{"compound": "unsupported 6-cation-layer (100) slab cleaved from ferroelectric o-HfO₂ (Pca21)", "system": "polar axis c, 1×2 cell, bare, doped with 2 Y for Hf and 1 O vacancy per 51 Å² cell, dopants in the outermost cation layer", "method": "r²SCAN+rVV10", "remark": "not checked against measurements; the doped film is only metastable", "average bond-vector distortion on doping, cation layer 1 counted from the dopant side [Å]": 0.84, "average bond-vector distortion on doping, cation layer 2 counted from the dopant side [Å]": 0.36, "average bond-vector distortion on doping, cation layer 3 counted from the dopant side [Å]": 0.14, "average bond-vector distortion on doping, cation layer 4 counted from the dopant side [Å]": 0.04, "average bond-vector distortion on doping, cation layer 5 counted from the dopant side [Å]": 0.03, "average bond-vector distortion on doping, cation layer 6 counted from the dopant side [Å]": 0.02}
{"compound": "a free-standing (110) film of 6 cation layers cut from rutile (P42/mnm) TiO2", "system": "2×1 cell, bare, doped with 2 La for Ti and 1 O vacancy per 38 Å² cell, dopants in the second cation layer", "method": "r²SCAN+rVV10", "remark": "not checked against measurements", "average bond-vector distortion on doping, cation layer 1 counted from the dopant side [Å]": 0.23, "average bond-vector distortion on doping, cation layer 2 counted from the dopant side [Å]": 1.14, "average bond-vector distortion on doping, cation layer 3 counted from the dopant side [Å]": 0.25, "average bond-vector distortion on doping, cation layer 4 counted from the dopant side [Å]": 0.10, "average bond-vector distortion on doping, cation layer 5 counted from the dopant side [Å]": 0.02, "average bond-vector distortion on doping, cation layer 6 counted from the dopant side [Å]": 0.01}
{"compound": "free-standing α-Al₂O₃ in the corundum structure (R3̄c, (0001) slab, thickness = 7 cation layers)", "system": "indexed on a 4.8 × 4.8 × 13.0 Å cell, 2×2 cell, bare, doped with 2 N for O and 1 O vacancy per 78 Å² cell, dopants in the second cation layer", "method": "r²SCAN+rVV10", "remark": "not checked against measurements; includes a move of the O vacancy to the surface", "average bond-vector distortion on doping, cation layer 1 counted from the dopant side [Å]": 0.31, "average bond-vector distortion on doping, cation layer 2 counted from the dopant side [Å]": 0.16, "average bond-vector distortion on doping, cation layer 3 counted from the dopant side [Å]": 0.04, "average bond-vector distortion on doping, cation layer 4 counted from the dopant side [Å]": 0.01, "average bond-vector distortion on doping, cation layer 5 counted from the dopant side [Å]": 0.00, "average bond-vector distortion on doping, cation layer 6 counted from the dopant side [Å]": 0.00}
{"compound": "a free-standing (001) film of 6 cation layers cut from monoclinic (P21/c) HfO2", "system": "2×1 cell, bare, doped with 2 Sm for Hf and 1 O vacancy per 53 Å² cell, dopants in the middle layers", "method": "r²SCAN+rVV10", "remark": "not checked against measurements; the doped film is only metastable", "mean change on doping in the bond vectors of cation layer 1, counted from the surface, mean of both faces [Å]": 0.08, "mean change on doping in the bond vectors of cation layer 2, counted from the surface, mean of both faces [Å]": 0.14, "mean change on doping in the bond vectors of cation layer 3, counted from the surface, mean of both faces [Å]": 0.38}
{"compound": "freestanding Hf₀.₅Zr₀.₅O₂ membrane with (001) faces and 6 cation layers, derived from the monoclinic P21/c polymorph", "system": "Hf and Zr in alternate planes, 2×1 cell, bare, doped with 1 Y for Hf and 1 interstitial H per 53 Å² cell, dopants in the middle layers", "method": "r²SCAN+rVV10", "remark": "not checked against measurements", "mean Δ bond vector, doped vs undoped, cation layer 1 from the face with the higher undoped vacuum level [Å]": 0.04, "mean Δ bond vector, doped vs undoped, cation layer 2 from the face with the higher undoped vacuum level [Å]": 0.11, "mean Δ bond vector, doped vs undoped, cation layer 3 from the face with the higher undoped vacuum level [Å]": 0.12, "mean Δ bond vector, doped vs undoped, cation layer 4 from the face with the higher undoped vacuum level [Å]": 0.05, "mean Δ bond vector, doped vs undoped, cation layer 5 from the face with the higher undoped vacuum level [Å]": 0.02, "mean Δ bond vector, doped vs undoped, cation layer 6 from the face with the higher undoped vacuum level [Å]": 0.01}
{"compound": "unsupported 6-cation-layer (111) slab cleaved from ferroelectric o-Hf₀.₅Zr₀.₅O₂ (Pca21)", "system": "polar axis c, Hf and Zr in alternate planes, with 1 × (OH⁻ added on the positive face and H⁺ added on the negative face), doped with 2 Gd for Hf and 1 O vacancy per 45 Å² cell, dopants in the outermost cation layer at the polarization's negative face", "method": "r²SCAN+rVV10", "remark": "not checked against measurements; includes a lasting rearrangement of the host", "mean Δ bond vector, doped vs undoped, cation layer 1 from the positive end of the polarization [Å]": 0.00, "mean Δ bond vector, doped vs undoped, cation layer 2 from the positive end of the polarization [Å]": 0.00, "mean Δ bond vector, doped vs undoped, cation layer 3 from the positive end of the polarization [Å]": 0.00, "mean Δ bond vector, doped vs undoped, cation layer 4 from the positive end of the polarization [Å]": 0.02, "mean Δ bond vector, doped vs undoped, cation layer 5 from the positive end of the polarization [Å]": 0.11, "mean Δ bond vector, doped vs undoped, cation layer 6 from the positive end of the polarization [Å]": 0.64}
{"compound": "freestanding Hf₀.₅Zr₀.₅O₂ membrane with (101) faces and 6 cation layers, derived from the tetragonal P42/nmc polymorph", "system": "indexed on a 3.6 × 3.6 × 5.2 Å cell, Hf and Zr in alternate planes, bare, doped with 1 Zn for Hf and 1 O vacancy per 45 Å² cell, dopants in the middle layers", "method": "r²SCAN+rVV10", "remark": "not checked against measurements; the doped film is only metastable", "mean change on doping in the bond vectors of cation layer 1, counted from the surface, mean of both faces [Å]": 0.20, "mean change on doping in the bond vectors of cation layer 2, counted from the surface, mean of both faces [Å]": 0.27, "mean change on doping in the bond vectors of cation layer 3, counted from the surface, mean of both faces [Å]": 0.23}